DFT results

In experiments on Sc2CdS4 (Fd-3m), the optical gap is 2.3 eV (spinel, optical absorption). Within HSE, spinel Sc2CdS4 is found to have a calculated direct band gap of 1.968 eV.
Within PET-OMat-S (machine-learned potential), RuCoIr6 [P4/mmm] is found to have a volume per atom of 14 A^3/atom.
TiNb2Mn3 [P4/mmm] (+3.6% uniaxial strain along [001]) was studied in PET-OMat-S (machine-learned potential), where its volume per atom equals 14 A^3/atom.
Within r2SCAN+D3(BJ), monoclinic ferrocene (C10H10Fe) is found to have a lattice parameter a of 5.675 Å, a b-axis length of 8.014 Å, a unit cell dimension c of 9.941 Å, a density of 1.664 g/cc, a mean nearest-neighbour (NN) spacing of 1.124 Å and a conventional-cell β of 124.8 degrees.
NbS2 [R-3m] (+1.5% uniaxial strain along [1-100]) was studied in r2SCAN+D3(BJ), where its mean lateral strain ε_lat equals -0.314 %.
NbMo2S3Se3 [P3m1] (+0.5% uniaxial strain along [1-100]) was studied in HSE06+D3(BJ), where its D(E) averaged from about 0.2 eV below to about 0.2 eV above EF equals 0.208 states/eV per atom.
Within mBEEF, Ba3IrO6 [C2/m] (+2.4% biaxial strain in the (010) plane) is found to have a largest single-site spin moment (m_max) of 1.580 μ_B.
BaSrCaFeO6 [F-43m] was studied in OFR2, where its volume per atom equals 13 A^3/atom.
Within AM05, V2GaB [P63/mmc] (on the lattice of V2GaC) is found to have a D(E) averaged from about 0.2 eV below to about 0.2 eV above EF of 0.318 states/eV per atom.
V2PdCu [P4/mmm] was studied in PBEsol+DMFT, where its largest long-lived d-shell local moment in the paramagnetic state equals 0.511 μ_B, its max. d-shell μ_inst equals 2.025 μ_B and its ratio of the quasiparticle effective mass to the band mass equals 1.453.
SiGe5O12 [Cm] (at 6 GPa) was studied in GGA-PBEsol, where its volume per atom equals 13 A^3/atom.
AgAuB2S4 [I-4] was studied in HSE, where its volume per atom equals 16 A^3/atom.
Ba2Ca2Sb2Se [I4/mmm] was studied in WC, where its hole effective mass (harmonic mean over directions) equals 0.390 mₑ.
Y4ScSb5 [I4/m] was studied in mBEEF (remark: doubtful: it includes the strain energy of another functional's geometry), where its E_form equals -1.2 eV per atom.
Within r²SCAN, W3GaC2 [P63/mmc] (on the lattice of Ta3GaC2) is found to have a mean nearest-neighbour (NN) spacing of 2.271 Å and a mean first-shell distance ⟨R⟩ for the W site of 2.174 Å.
Within GGA-PBEsol, α-AlH3 (at 5 GPa) is found to have a lowest ω_opt(Γ) (< 0 if imaginary) of 285.8 cm⁻¹, an average high-frequency dielectric constant of 5.446, a direction-averaged n(0) of 2.334 and a refractive index difference ne − no of 0.015.
Zr3Pd2Ni2Bi2As2 [Pm] was studied in HSE, where its calculated VBM–CBM gap equals 0.0 eV.
Within rMGGAC, YGaPbSi [P4/mmm] is found to have a calculated VBM–CBM gap of 0.0 eV.
Ag2SiS3 [Cmc21] was studied in r²SCAN, where its conduction-band effective mass equals 0.24 mₑ.
Nb2SSeTe2 [P3m1] was studied in rev-vdW-DF2, where its D(E) averaged from about 0.2 eV below to about 0.2 eV above EF equals 1.173 states/eV per atom.
Ag2AlFeCl6I2 [P1] (spins alternating (010) planes) was studied in r²SCAN, where its density equals 3.348 g/cc and its mean nearest-neighbour (NN) spacing equals 2.308 Å.
When RuP4 (r, CdP4 type, P21/c) is measured, the band gap is 0.38 eV (powder, 300 to 500 K, thermal gap, twice the resistivity activation energy, resistivity vs temperature). Within BLYP, RuP4 [C2221] is found to have a calculated VBM–CBM gap of 0.8 eV.
Within PBEsol+DMFT, CoAg [R-3m] is found to have a calculated VBM–CBM gap of 0.0 eV.
Sr3WO6 [Fm-3m] was studied in GGA-PBEsol, where its volume per atom equals 15 A^3/atom.
Within rev-vdW-DF2, P3AsS6 [P21/m] is found to have a conduction-band effective mass of 0.30 mₑ.
Ag2Zn2AlGaS6 [P1] was studied in GGA-PBEsol, where its volume per atom equals 20 A^3/atom.
Within HSE, wolframite-type NiMoO4 [P2/c] (at 20 GPa) is found to have a lattice parameter a of 4.435 Å, a b-axis length of 5.506 Å, a unit cell dimension c of 4.728 Å, a density of 6.290 g/cc, a mean nearest-neighbour (NN) spacing of 1.822 Å and a min. Mo–1NN distance of 1.756 Å.
CsMg4SbBi2 [P4/mmm] was studied in r²SCAN, where its Debye temperature ΘD from the average sound velocity equals 186.3 K.
Within GGA-PBEsol, Cs4Li3AgTi2Te8 [C2] (-1% biaxial strain in the (001) plane) is found to have a calculated direct band gap of 1.361 eV.
Within HSE, Mn2NiSn3 [Cmmm] (remark: without LO-TO splitting) is found to have a highest phonon wavenumber at q = 0 (without LO–TO splitting) of 254 cm⁻¹.
CaIn2Sb [P4/mmm] was studied in GGA-PBEsol, where its D(E) averaged from about 0.2 eV below to about 0.2 eV above EF equals 0.440 states/eV per atom, its Hill-averaged shear modulus GH equals 14.07 GPa, its E_Hill equals 38.04 GPa, its elastic stiffness constant C11 equals 62.58 GPa, its elastic stiffness constant C12 equals 43.38 GPa and its elastic stiffness constant C13 equals 30.33 GPa.
Sc2PSe [Pmmn] was studied in HSE, where its E_form equals -1.8 eV per atom.